Computed values

1. holmium oxychloride (HoOCl) (P4/nmm): DFT (r2SCAN) NN Ho–O separation 2.22 angstrom, NN Ho–Cl separation 3.04 angstrom